DD-r2SCAN run on MgO (space group Fm-3m), Tc on Mg's site, net spin 2 μB at charge +1 and 1 μB at charge 0 (remark: such values missed their lab check) finished: vertical emission energy if radiative (electron capture at charge +1) = 2.11 eV, vertical photoionization energy (electron release from charge 0) = 4.67 eV, vertical emission energy if radiative (hole capture at charge 0) = 3.95 eV, vertical photoionization energy (hole release from charge +1) = 6.51 eV
r2SCAN meta-GGA run on monoclinic HfO2 (space group P21/c), defect pair of a Si substitutional on Hf and an O vacancy, on the O site with 3 Hf neighbours at a mean 2.08 Å, net spin 1 μB at charge +1 and 0 μB at charge 0, in a metastable form at charge +1 (remark: one charge is never the lowest (negative U); the host also self-traps holes; such energies were too low in their lab check) finished: vertical emission energy if radiative (hole capture at charge 0) = 1.28 eV, vertical photoionization energy (hole release from charge +1) = 4.00 eV
HISS run on HfSiO4 (space group I41/amd), Cu substitutional on Hf, net spin 3 μB at charge 0 and 2 μB at charge -1 (remark: the same atoms are lower as another defect; the spin is unsure; a lower electronic state was found; such values missed their lab check) finished: vertical emission energy if radiative (electron capture at charge 0) = 5.24 eV, vertical photoionization energy (electron release from charge -1) = 7.94 eV, vertical emission energy if radiative (hole capture at charge -1) = 0.27 eV, vertical photoionization energy (hole release from charge 0) = 2.97 eV
HISS run on HfZrO4 (space group Pc), Ta on Hf's site next to interstitial H, net spin 1 μB at charge +1 and 0 μB at charge 0, in a metastable form at charge +1 (remark: one charge is never the lowest (negative U); a lower electronic state was found; the host also self-traps holes; such values missed their lab check) finished: vertical emission energy if radiative (hole capture at charge 0) = 0.95 eV
r2SCAN meta-GGA run on cubic diamond (C), substitutional Zn dopant, net spin 1 μB at charge -1 and 0 μB at charge -2 (remark: such energies were too low in their lab check) finished: vertical emission energy if radiative (electron capture at charge -1) = 1.63 eV, vertical photoionization energy (electron release from charge -2) = 1.86 eV, vertical emission energy if radiative (hole capture at charge -2) = 2.50 eV, vertical photoionization energy (hole release from charge -1) = 2.73 eV
HISS run on monoclinic ZrO2 (space group P21/c), Pb substitutional on Zr, net spin 1 μB at charge +1 and 0 μB at charge 0 (remark: such values missed their lab check) finished: vertical emission energy if radiative (electron capture at charge +1) = 3.93 eV
HISS run on zinc-blende GaAs (space group F-43m), Nb on Ga's site, net spin 1 μB at charge +1 and 2 μB at charge 0 (remark: such values missed their lab check) finished: vertical emission energy if radiative (electron capture at charge +1) = 1.34 eV, vertical photoionization energy (electron release from charge 0) = 1.58 eV, vertical emission energy if radiative (hole capture at charge 0) = 0.14 eV, vertical photoionization energy (hole release from charge +1) = 0.38 eV
r2SCAN meta-GGA run on corundum (Al2O3), Co substitutional on Al, net spin 0 μB at charge 0 and 1 μB at charge -1, in a metastable form at charge -1 (remark: a lower electronic state was found; such energies were too low in their lab check) finished: vertical emission energy if radiative (electron capture at charge 0) = 2.18 eV, vertical photoionization energy (electron release from charge -1) = 4.95 eV, vertical emission energy if radiative (hole capture at charge -1) = 2.20 eV, vertical photoionization energy (hole release from charge 0) = 4.97 eV
HISS run on diamond cubic Si (space group Fd-3m), interstitial Pt, net spin 1 μB at charge +1 and 0 μB at charge 0 (remark: such values missed their lab check) finished: vertical emission energy if radiative (electron capture at charge +1) = 1.09 eV, vertical photoionization energy (hole release from charge +1) = 0.33 eV
r2SCAN meta-GGA run on ZnO, defect pair of an Ag substitutional on Zn and an O vacancy, net spin 1 μB at charge +2 and 0 μB at charge +1 (remark: one charge would lose its carrier to a band; such energies were too low in their lab check) finished: vertical emission energy if radiative (electron capture at charge +2) = 0.92 eV, vertical photoionization energy (hole release from charge +2) = 0.34 eV
HSE06 hybrid DFT run on rutile GeO2, Tc substitutional on Ge, net spin 2 μB at charge +1 and 3 μB at charge 0 (remark: such energies were too low in their lab check) finished: vertical emission energy if radiative (electron capture at charge +1) = 1.58 eV, vertical photoionization energy (electron release from charge 0) = 3.32 eV, vertical emission energy if radiative (hole capture at charge 0) = 0.46 eV, vertical photoionization energy (hole release from charge +1) = 2.19 eV
HISS run on 4H-SiC, defect pair of a N substitutional on C and a C vacancy, on the hexagonal site of C and the quasi-cubic site of C, net spin 1 μB at charge +2 and 0 μB at charge +1 (remark: a lower electronic state was found; the pair isn't bound at some charges; such values missed their lab check) finished: vertical emission energy if radiative (electron capture at charge +2) = 1.09 eV, vertical photoionization energy (electron release from charge +1) = 2.88 eV, vertical emission energy if radiative (hole capture at charge +1) = 0.80 eV, vertical photoionization energy (hole release from charge +2) = 2.59 eV
DD-r2SCAN run on AlN, Sb substitutional on N, net spin 0 μB at charge +4 and 1 μB at charge +3, in a metastable form at charge +3 (remark: one charge is never the lowest (negative U); the spin is unsure; a lower electronic state was found; an unsure charge correction; such values missed their lab check) finished: vertical emission energy if radiative (electron capture at charge +4) = 4.21 eV, vertical photoionization energy (hole release from charge +4) = 2.43 eV
r2SCAN meta-GGA run on InP, Ta substitutional on In, net spin 0 μB at charge +2 and 1 μB at charge +1 (remark: such energies were too low in their lab check) finished: vertical emission energy if radiative (electron capture at charge +2) = 0.50 eV, vertical photoionization energy (electron release from charge +1) = 0.76 eV, vertical emission energy if radiative (hole capture at charge +1) = 0.27 eV, vertical photoionization energy (hole release from charge +2) = 0.53 eV
HISS run on alpha-quartz SiO2, defect pair of a S substitutional on O and Li in an interstitial position, net spin 1 μB at charge 0 and 0 μB at charge -1 (remark: one charge is never the lowest (negative U); such values missed their lab check) finished: vertical emission energy if radiative (electron capture at charge 0) = 0.71 eV, vertical photoionization energy (electron release from charge -1) = 5.13 eV, vertical emission energy if radiative (hole capture at charge -1) = 3.84 eV, vertical photoionization energy (hole release from charge 0) = 8.27 eV
r2SCAN meta-GGA run on β-Si3N4 (space group P63/m), Si on N's site next to interstitial H, on the N site with 3 Si neighbours at a mean 1.74 Å, net spin 0 μB at charge +2 and 1 μB at charge +1, in a metastable form at charge +2 (remark: one charge is never the lowest (negative U); the pair isn't bound at some charges; such energies were too low in their lab check) finished: vertical emission energy if radiative (electron capture at charge +2) = 2.54 eV, vertical photoionization energy (hole release from charge +2) = 2.45 eV
HISS run on cubic ZnS, vanadium substitutional on Zn, net spin 2 μB at charge +1 and 3 μB at charge 0 (remark: such values missed their lab check) finished: vertical emission energy if radiative (electron capture at charge +1) = 1.58 eV, vertical photoionization energy (electron release from charge 0) = 2.69 eV, vertical emission energy if radiative (hole capture at charge 0) = 1.23 eV, vertical photoionization energy (hole release from charge +1) = 2.34 eV
HSE06 hybrid DFT run on tetragonal SrTiO3 (space group I4/mcm), Cr substitutional on Ti, net spin 0 μB at charge +2 and 1 μB at charge +1 (remark: the same atoms are lower as another defect; depends on the cell's size; may include a distortion of the host itself; such energies were too low in their lab check) finished: vertical emission energy if radiative (electron capture at charge +2) = 1.78 eV, vertical photoionization energy (hole release from charge +2) = 1.58 eV
DD-r2SCAN run on bixbyite In2O3, Se substitutional on O, net spin 1 μB at charge +5 and 0 μB at charge +4 (remark: it has rearranged away from the named sites; one charge is never the lowest (negative U); an unsure charge correction; such values missed their lab check) finished: vertical emission energy if radiative (electron capture at charge +5) = 1.90 eV
HSE06 hybrid DFT run on rutile (TiO2), Os substitutional on Ti, net spin 2 μB at charge 0 and 1 μB at charge -1 (remark: depends on the cell's size; the host also self-traps holes; such energies were too low in their lab check) finished: vertical emission energy if radiative (hole capture at charge -1) = 2.09 eV, vertical photoionization energy (hole release from charge 0) = 3.38 eV
HSE06 hybrid DFT run on CdTe, Sb substitutional on Cd, net spin 1 μB at charge +2 and 0 μB at charge +1 (remark: such energies were too low in their lab check) finished: vertical emission energy if radiative (electron capture at charge +2) = 1.20 eV, vertical photoionization energy (hole release from charge +2) = 0.31 eV
DD-r2SCAN run on cubic Y2O3 (space group Ia-3), Ge on Y's site, on the Y site with 6 O neighbours at a mean 2.28 Å, net spin 0 μB at charge -1 and 1 μB at charge -2, in a metastable form at charge -1 (remark: the host also self-traps holes; such values missed their lab check) finished: vertical emission energy if radiative (hole capture at charge -2) = 4.03 eV
DD-r2SCAN run on zincblende Si0.5Ge0.5, defect pair of a P substitutional on Ge and a Ge vacancy, an ordered alloy, net spin 0 μB at charge +1 and 1 μB at charge 0, in a metastable form at charge 0 (remark: the same atoms are lower as another defect; such values missed their lab check) finished: vertical emission energy if radiative (electron capture at charge +1) = 0.83 eV, vertical photoionization energy (hole release from charge +1) = 0.27 eV
r2SCAN meta-GGA run on hexagonal La2O3 (space group P-3m1), C on La's site, net spin 1 μB at charge -2 and 2 μB at charge -3, in a metastable form at charge -2 (remark: one charge is never the lowest (negative U); the same atoms are lower as another defect; the host also self-traps holes; such energies were too low in their lab check) finished: vertical emission energy if radiative (hole capture at charge -3) = 1.57 eV, vertical photoionization energy (hole release from charge -2) = 3.84 eV